RbPtO6I (space group #149), with the lattice vectors of KPtO6I / r²SCAN / mean nearest-neighbour distance 2.009 angstrom / average distance from the Rb site to its 6 nearest neighbors 2.733 angstrom